{"compound": "antimonselite (diantimony triselenide)", "system": "Sb-site Al, growth environment most conducive to this defect, lattice site 4c (0.36, 0.25, 0.96)", "method": "r2SCAN+rVV10 with HSE06 band edges", "remark": "further charges may be stable", "ΔHf (EF = E_VBM + Eg/2) [eV]": 0.56}
{"compound": "GeSiO4(01-12) surface", "space_group": "P3_121", "system": "terminated by O over O", "method": "r2SCAN", "E_CBM − ESS (lowest unoccupied surface state) [eV]": 0.32, "direction-averaged surface stress (tensile positive) [N/m]": 0.2}
{"compound": "La3Mo4O16F", "space_group": "P-1", "system": "Cl on O's site, site 2i at 0.45 0.83 0.0", "method": "r2SCAN with HSE06 band edges", "remark": "further charges may be stable", "number of unpaired spins in charge state +1": 0.00, "number of unpaired spins in charge state 0": 1}
{"compound": "wurtzite GaN", "space_group": "P63mc", "system": "As on N's site next to C on Ga's site", "method": "HSE06", "remark": "As_N–C_Ga(+5) may not be converged; As_N–C_Ga can rearrange into a lower defect", "binding energy (> 0 is attractive) for As_{N}^{+} + C_{Ga}^{2+} + 2 h⁺ ⇌ (As_{N}–C_{Ga})^{5+} [eV]": 2.16}
{"compound": "Mg2AsN3", "space_group": "Cmc21", "system": "O on N's site, site 8b at 0.15 0.19 0.41", "method": "r2SCAN with HSE06 band edges", "ZPL (h⁺ capture at q = -1) [eV]": 2.93, "reorganization energy for hole capture by the q = -1 defect [eV]": 1.04, "average phonon energy for hole capture in charge state -1 [meV]": 56, "HR factor S, lower limit (h⁺ capture, charge state -1)": 18.5, "classical activation energy for non-radiative capture of a hole by the defect with charge -1 [eV]": 0.86, "Eem (radiative h⁺ capture, initial charge -1) [eV]": 1.90}
{"compound": "AgHg2BS4", "space_group": "Pmn2_1", "system": "B vacancy, in the growth environment that most promotes this defect", "method": "r2SCAN with HSE06 band edges", "remark": "further charges may be stable", "E_form at the VBM (q = +1) [eV]": 0.91, "E_form at the VBM (q = -1) [eV]": 2.87, "E_form at the VBM (q = -2) [eV]": 4.88, "E_form at the VBM (q = -3) [eV]": 5.51}
{"compound": "1T-zirconium disulphide", "system": "Zr-site Ni", "method": "HSE06", "remark": "further charges may be stable", "emission linewidth at 300 K for electron capture by the -1 charge state [eV]": 0.43}
{"compound": "α-quartz silicon(IV) oxide", "space_group": "P3_221", "system": "Ga–Hf complex (Ga_{Si}–Hf_{Si})", "method": "PBE0", "remark": "Ga_Si–Hf_Si(+1) has rearranged away from the named sites; the host may rearrange around Ga_Si–Hf_Si(+1)", "binding energy (> 0 is attractive) for Ga_{Si}^{+} + Hf_{Si}^{0} ⇌ (Ga_{Si}–Hf_{Si})^{+} [eV]": 0.41}
{"compound": "CaCo3Si2(10-10) surface", "space_group": "P6/mmm", "system": "terminated by Si over 2 Co and, on the other side, terminated by CaCo over Si", "method": "r2SCAN", "mean specific surface energy [J m-2]": 1.95, "mean surface stress (fxx + fyy)/2 (tension positive) [N/m]": 0.7}
{"compound": "La4Bi2S9", "space_group": "Pnma", "system": "S-site N, growth environment most conducive to this defect, lattice site 4c (0.44, 0.25, 0.21)", "method": "r2SCAN+rVV10 with HSE06 band edges", "E_form at the VBM (q = +1) [eV]": 2.72, "E_form at the VBM (q = -1) [eV]": 3.88}
{"compound": "BaLa5Te8(110) surface", "space_group": "I-4", "system": "terminated by half a plane of Ba over Te", "method": "r2SCAN+rVV10", "E_vac − EF [eV]": 2.5}
{"compound": "BaPdSn(100) surface", "space_group": "P2_1/c", "system": "terminated by Ba over Sn", "method": "r2SCAN", "surface energy per unit area [J m-2]": 0.6}
{"compound": "β-lithium aluminide(111) surface", "space_group": "Fd-3m", "system": "terminated by Li over Al", "method": "r2SCAN", "direction-averaged surface stress (tensile positive) [N/m]": 1.4}
{"compound": "K3NbSe4", "space_group": "Pnma", "system": "Mn on Nb's site", "method": "r2SCAN+rVV10 with HSE06 band edges", "remark": "further charges may be stable", "number of unpaired spins in charge state 0": 2, "number of unpaired spins in charge state -1": 3, "number of unpaired spins in charge state -2": 4}
{"compound": "BaSnS3", "space_group": "Pnma", "system": "V on Sn's site", "method": "r2SCAN+rVV10 with HSE06 band edges", "zero-phonon transition energy for electron capture by the q = +1 defect [eV]": 1.15, "lattice relaxation energy for electron capture by the +1 charge state [eV]": 0.56, "mean phonon energy ħω for electron capture at q = +1 [meV]": 28, "lower bound on the electron–phonon coupling strength (Huang–Rhys S) for electron capture at defect charge +1": 19.8, "classical barrier for nonradiative electron capture in the +1 charge state [eV]": 0.15, "vertical emission energy for radiative electron capture by the +1 state [eV]": 0.59}
{"compound": "IrPS", "space_group": "P213", "system": "F on S's site", "method": "HSE06", "(+/0) CTL above the VBM [eV]": 1.92, "(+/0) CTL below the CBM [eV]": 0.79, "(0/-) CTL above the VBM [eV]": 2.32, "(0/-) CTL below the CBM [eV]": 0.39}
{"compound": "In3(PO4)2(110) surface", "space_group": "I-43d", "system": "terminated by half a plane of O over O (out of PO3), half a plane of In2P2O4, PO2 (out of PO3), half a plane of O and In4O2", "method": "r2SCAN", "energy of occupied surface states above the valence band maximum [eV]": 0.40, "E_CBM − ESS (lowest unoccupied surface state) [eV]": 0.38, "direction-averaged surface stress (tensile positive) [N/m]": 0.4}
{"compound": "B1 lithium hydride", "system": "H vacancy", "method": "r2SCAN with HSE06 band edges", "full width at half maximum of the emission band at 300 K for hole capture at charge 0 [eV]": 0.73}
{"compound": "zinc-blende ZnTe", "system": "Cl–Cl complex (Cl_{Te}–Cl_{Te})", "method": "HSE06", "remark": "the host may rearrange around Cl_Te–Cl_Te(-2); the host may rearrange around Cl_Te(-1)", "binding energy (> 0 is attractive) for Cl_{Te}^{-} + Cl_{Te}^{-} ⇌ (Cl_{Te}–Cl_{Te})^{2-} [eV]": 0.14}
{"compound": "InGaZnO4 (indium gallium zinc oxide)", "space_group": "P2/m", "system": "Mg–F complex (Mg_{Zn}–F_{i}), ordered alloy phase", "method": "PBE0", "remark": "Mg_Zn–F_i can rearrange into a lower defect", "(0/-) CTL above the VBM [eV]": 1.28}
{"compound": "X1-lutetium monosilicate", "system": "Lu-site Mg, Wyck. 4e, frac. coords [0.03, 0.12, 0.23]", "method": "r2SCAN with HSE06 band edges", "remark": "further charges may be stable", "(0/-) CTL above the VBM [eV]": 0.98, "(0/-) CTL below the CBM [eV]": 5.37}
{"compound": "WSeS (tungsten sulfide selenide)", "space_group": "P-3m1", "system": "(0001) surface plane, terminated by S over W, S and Se, from the bulk band edges", "method": "HSE06", "ionization energy [eV]": 5.4}
{"compound": "BaZn(CO3)F2", "space_group": "P63/m", "system": "Zn vacancy", "method": "r2SCAN with HSE06 band edges", "(-/2-) CTL above the VBM [eV]": 2.44, "(-/2-) CTL below the CBM [eV]": 4.71}
{"compound": "WMoSe2S2", "space_group": "P-6m2", "system": "Se-site F", "method": "r2SCAN+rVV10 with HSE06 band edges", "number of unpaired spins in charge state +1": 0.00, "number of unpaired spins in charge state 0": 1}
{"compound": "Ni(AsF6)2", "space_group": "P-1", "method": "r2SCAN+U+rVV10", "exfoliation energy [meV Å⁻²]": 15.5, "exfoliation energy [meV per atom]": 23, "depth of the monolayer valence band maximum below the vacuum level [eV]": 10.77, "1L electron affinity [eV]": 5.64}
{"compound": "GaRhO3", "space_group": "R-3", "system": "(0001) surface, ending in Ga over 3 O", "method": "r2SCAN", "outward relaxation of surface Ga atoms relative to the slab center [Å]": -0.72}
{"compound": "GdGa", "space_group": "Cmcm", "system": "(010) surface, ending in Gd over Ga", "method": "r2SCAN", "direction-averaged surface stress (tensile positive) [N/m]": 0.7}
{"compound": "CaGaO(BO3)", "space_group": "Ccc2", "system": "interstitial O, in the growth environment that most promotes this defect", "method": "r2SCAN with HSE06 band edges", "ΔHf (EF = E_VBM + Eg/2) [eV]": 2.68}
{"compound": "Pb2ZrTiO6", "space_group": "I4mm", "system": "Pb migration by the vacancy mechanism, charge: 2, path: the easiest that leads in all three directions", "method": "r2SCAN on a learned potential's paths", "migration energy for three-dimensional diffusion [eV]": 3.53}
{"compound": "YRhIr", "space_group": "Imma", "system": "(101) surface, ending in half a plane of Y over Ir and, on the other side, ending in half a plane of Y over Rh2Ir", "method": "r2SCAN", "mean specific surface energy [J m-2]": 2.09, "mean surface stress (fxx + fyy)/2 (tension positive) [N/m]": 2.1}
{"compound": "Na8Ga2O7", "space_group": "P2_1/c", "method": "r2SCAN", "E_f [eV/atom]": -1.8}
{"compound": "CuBSe2(100) surface", "space_group": "C2/m", "system": "terminated by B over 2 Se", "method": "r2SCAN", "E_vac − EF [eV]": 5.1}